With r2SCAN+rVV10, we obtain for the (0001) surface plane of ordered W₀.₅Mo₀.₅Se₂ (space group P6̄m2) (top layer Se, then W, from the bulk band edges) an electron affinity χ of 4.06 eV.
With r²SCAN, we obtain for the (221) surface plane of ordered Sr₀.₂₅Ca₀.₇₅F₂ (space group Pm3̄m) (top layer half a plane of F, then 2 Ca, from the bulk band edges) an electron affinity χ of 0.31 eV.